With DFT (r2SCAN), we obtain for Mn2As3P5 [P1] a lattice constant a of 5.256 Å, a lattice constant b of 5.985 Å, a lattice constant c of 5.993 Å, a density of 5.156 g/cm³ and a mean distance to the nearest neighbour of 2.271 Å.
Calculations on tetragonal ordered Hf0.75Zr0.25N [P4/mmm, tetragonal] with DFT (r2SCAN) yield a lattice constant a of 3.208 Å, a lattice constant c of 9.096 Å, a density of 12.11 g/cm³ and a mean distance to the nearest neighbour of 2.257 Å.
With DFT (r2SCAN), we obtain for orthorhombic Ti4TaV3Mn2 [Amm2, orthorhombic] (uniaxial strain ε = +1% along [100]) a lattice constant a of 4.388 Å, a lattice constant b of 4.326 Å, a lattice constant c of 15.34 Å, a density of 7.245 g/cm³, a mean distance to the nearest neighbour of 2.550 Å and a shortest distance from V to its first shell of neighbours of 2.485 Å.
Calculations on tetragonal AlBAs2 [P-4m2, tetragonal] (uniaxial strain ε = -1.6% along [001]) with DFT (r2SCAN) yield a lattice constant a of 3.677 Å, a lattice constant c of 5.330 Å, a density of 4.324 g/cm³, a mean distance to the nearest neighbour of 2.219 Å, a shortest distance from B to its first shell of neighbours of 2.162 Å and a longest distance from B to its first shell of neighbours of 2.162 Å.
With DFT (PBEsol), we obtain for orthorhombic Pd [Cmcm, orthorhombic] a lattice constant a of 2.737 Å, a lattice constant b of 4.730 Å, a lattice constant c of 9.011 Å, a density of 12.12 g/cm³, a mean distance to the nearest neighbour of 2.732 Å and a mean distance from Pd to its 12 nearest neighbours of 2.742 Å. In the lab, Pd (Fm-3m) shows a density of 12.02 g/cm³ (at STP).
With DFT (PBEsol), we obtain for orthorhombic Ta3V2 [Fmmm, orthorhombic] a lattice constant a of 4.461 Å, a lattice constant b of 4.463 Å, a lattice constant c of 15.89 Å, a density of 13.53 g/cm³, a mean distance to the nearest neighbour of 2.708 Å and a mean distance from Ta to its 8 nearest neighbours of 2.757 Å.
Calculations on tetragonal Ti3Cu2 [I4/mmm, tetragonal] (4 GPa) with DFT (r2SCAN) yield a lattice constant a of 3.052 Å, a lattice constant c of 15.38 Å, a density of 6.278 g/cm³, a mean distance to the nearest neighbour of 2.598 Å, a shortest distance from Cu to its first shell of neighbours of 2.507 Å and a longest distance from Cu to its first shell of neighbours of 3.207 Å.
Calculations on Ag2PbSnS2Se2 [C2] with DFT (PBEsol) yield a lattice constant a of 10.58 Å, a lattice constant b of 7.029 Å, a lattice constant c of 6.878 Å, a density of 6.412 g/cm³, a mean distance to the nearest neighbour of 2.517 Å and a β of the conventional cell of 129.4 °.
With DFT (r2SCAN), we obtain for tetragonal Ta2CrIr [P4/mmm, tetragonal] (8 GPa) a lattice constant a of 3.097 Å, a lattice constant c of 6.216 Å, a density of 16.88 g/cm³, a mean distance to the nearest neighbour of 2.658 Å, a shortest distance from Ta to its first shell of neighbours of 2.630 Å and a longest distance from Ta to its first shell of neighbours of 3.303 Å.
Calculations on monoclinic Ge2PtS6 [C2/m, monoclinic] with r2SCAN+rVV10 yield a lattice constant a of 12.90 Å, a lattice constant b of 3.461 Å, a lattice constant c of 8.304 Å, a density of 4.986 g/cm³, a mean distance to the nearest neighbour of 2.369 Å and a β of the conventional cell of 106.9 °.
With DFT (r2SCAN), we obtain for rhombohedral YRhH6 [R-3m, rhombohedral] a lattice constant a of 4.425 Å, a lattice constant c of 11.63 Å, a density of 4.998 g/cm³ and a mean distance to the nearest neighbour of 1.730 Å.
With DFT (r2SCAN), we obtain for rhombohedral Ga2Al5P4Sb3 [R3m, rhombohedral] a lattice constant a of 4.073 Å, a lattice constant c of 70.19 Å, a density of 3.771 g/cm³ and a mean distance to the nearest neighbour of 2.441 Å.